With LAK, we obtain for orthorhombic NaC (Immm, orthorhombic) (remark: doubtful: it includes the strain energy of another functional's geometry) a total energy with respect to the I41/acd structure of 0.450 meV atom⁻¹.